Computed values

At the HSE06+D3 level, a 2D sheet of Sn₃Ge₂S₂Se₈ (No. 8) (2 ML) shows an average nearest-neighbor distance ⟨d_NN⟩ of 2.557 Å, a thickness between the outermost atoms of 9.518 Å and a mean layer spacing of 6.308 Å. At the r2SCAN level, V₂KBr₃Cl₃ (No. 8) shows a cell volume per atom of 28.7 Å3/atom. At the PET-MAD-S 1.6 (machine-learned potential) level, LiRhSe2 (P-3m1) shows a lowest ω_opt(Γ) (< 0 if imaginary) of 179.1 cm-1. At the BLYP level, substitutional In on the Ge site in double perovskite La₂MgGeO₆ (1 out of 4) shows a net spin magnetic moment per cell of 0.999 Bohr magnetons and a largest on-site spin moment of 0.061 Bohr magnetons. According to HSE06, FeSi4As2P2 (P1) has a cell parameter a of 4.925 Å, a b lattice parameter of 5.656 Å, a length of lattice vector c of 6.147 Å, a density of 4.195 g/cc, an average nearest-neighbor distance ⟨d_NN⟩ of 2.270 Å and an average distance from P to its 4 nearest neighbors of 2.307 Å. At the optB88-vdW level, a neutral interstitial H atom in alpha-cristobalite GeO₂ (24-atom supercell, O-rich conditions) (remark: doubtful: it includes the strain energy of another functional's geometry) shows a defect formation enthalpy ΔH_f of 0.85 eV. At the BEEF-vdW level, substitutional Hf on the Pd site in B2 AlPd (No. 221) (3.7% Hf-doped) shows a DOS near E_F (about ±0.4 eV) of 0.353 states/eV per atom. According to PBEsol, Cr3Pd (Pm-3n) has a polycrystalline Poisson's ratio ν (Hill average) of 0.375, a longitudinal wave velocity of the polycrystalline aggregate of 6.293 km/s, a transverse elastic wave velocity in the polycrystal of 2.816 km/s and a θ_D from elastic constants of 411.6 K. At the PBEsol level, AlSr₂GeP (No. 11) shows a modulus of rigidity (Hill average) of 21.43 GPa, an E_VRH of 53.43 GPa, a polycrystalline Poisson's ratio ν (Hill average) of 0.247, a longitudinal wave velocity of the polycrystalline aggregate of 4.171 km/s, a transverse elastic wave velocity in the polycrystal of 2.419 km/s and a θ_D from elastic constants of 264.0 K. According to HISS, a SrRa₂Po₃(101̄0) slab (No. 164) (17.4 Å thin film) (remark: doubtful: it includes the strain energy of another functional's geometry) has an E_surf of 0.62 J/m^2. At the PET-OMat-S (machine-learned potential) level, a Nb₅Se₄(110) slab (No. 87) (13.9 Å thin film) shows an E_surf of 0.47 J/m^2. According to r2SCAN, a TiBa₂S₃Se(010) slab (No. 71) (4.9 Å thin film) has an E_surf of 0.32 J/m^2. According to PBEsol, the (100) surface of BaS3 (Aea2) (3.4 Å film) has an IP of 4.20 eV. According to PBEsol, a neutral Hg vacancy in HgMoO4 (C2/c) (24-atom cell) (remark: doubtful: the moment doesn't fit the electron count, so bands are partly filled on this k-mesh) has a computed largest energy gap near the Fermi level of 1.467 eV and a computed energy gap between occupied and unoccupied states of 0.000 eV. According to r2SCAN, neutral antisite Zn on the Cd sublattice (site 1 of 2) in Zn₃Cd₂MgSe₆ (No. 8) (36-atom host supercell) has a mean radial displacement of the defect's first coordination shell (positive outward) of -0.155 Å and a maximum host-atom displacement Δr_max of 0.177 Å. At the LDA level, a neutral Zr vacancy in ZrNi5Al4 (P4/mmm) (40-atom cell, from the pure elements) (remark: doubtful: it includes the strain energy of another functional's geometry) shows a defect formation enthalpy ΔH_f of 2.87 eV. At the r2SCAN level, BaCsTeF (No. 129) shows an elastic tensor component C44 of 10.21 GPa, a polycrystalline Poisson's ratio ν (Hill average) of 0.305, a longitudinal wave velocity of the polycrystalline aggregate of 2.856 km/s, a transverse elastic wave velocity in the polycrystal of 1.514 km/s and a θ_D from elastic constants of 154.7 K. According to r2SCAN, a neutral Si vacancy (8-fold site) in SrRh4Si3 (P4/mmm) (32-atom cell, from the pure elements) has a defect formation enthalpy ΔH_f of 5.01 eV. According to HISS, a neutral S interstitial in Zn7S5Te2 (Cm) (28-atom cell) has a computed largest energy gap near the Fermi level of 2.437 eV and a computed energy gap between occupied and unoccupied states of 2.437 eV. At the r²SCAN+D4 level, HgNa₂Br₄ (No. 65) shows a computed largest energy gap near the Fermi level of 2.318 eV and a computed energy gap between occupied and unoccupied states of 2.318 eV. At the HSE06 level, a neutral Sn vacancy in Sn₃CoAg₂Se₈ (No. 166) (28-atom host supercell) shows a net spin magnetic moment per cell of 2 Bohr magnetons and a largest on-site spin moment of 0.251 Bohr magnetons. According to PBEsol+D3, AlInSb₂ (No. 160) has a computed direct gap E_g,dir of 0.347 eV. According to HISS, In substituting for Si in YCuSi (P4/nmm) (1 in 8) has a DOS near E_F (about ±0.4 eV) of 0.241 states/eV per atom. According to optB88-vdW, an Y₄SiGeS₂(100) slab (No. 119) (14.1 Å thin film) has a computed E_gap of 0.00 eV. According to PBEsol, FeYB (No. 129) has an incompressibility of 73 GPa. At the HSE06 level, the (100) surface of La4Sn2O (I4/mmm) (4.8 Å film) shows a work function Φ of 2.81 eV. According to HSE06, a Cu₂AgMg(100) slab (No. 119) (3.8 Å thin film) (remark: doubtful) has a work function Φ of 3.72 eV. According to rMS-RPBEl, neutral antisite Ga on the Rh sublattice in Ga₃RhCa (No. 107) (25-atom host supercell) has a DOS near E_F (about ±0.4 eV) of 0.430 states/eV per atom. According to r2SCAN, substitutional Sn on the P site in Al₃CuP₂Se₂ (No. 115) (1 out of 8) has a computed largest energy gap near the Fermi level of 0.896 eV and a computed energy gap between occupied and unoccupied states of 0.000 eV. At the HSE06 level, a neutral Rh vacancy in RhPt3Al4 (R3) (32-atom cell, from the pure elements) (remark: doubtful: it includes the strain energy of another functional's geometry) shows a defect formation enthalpy ΔH_f of 2.06 eV. At the HSE06 level, a Zn₂Fe(001) slab (No. 141) (5.4 Å thin film) (remark: doubtful: it includes the strain energy of another functional's geometry) shows an E_surf of 1.45 J/m^2. At the LDA level, Al₂TeSeS₃ (No. 8) (remark: doubtful: it includes the strain energy of another functional's geometry) shows a mixing energy relative to Al₂Te₂S₃ and Al₂Se₂S₃ in the C2/m structure of -3.145 meV per atom.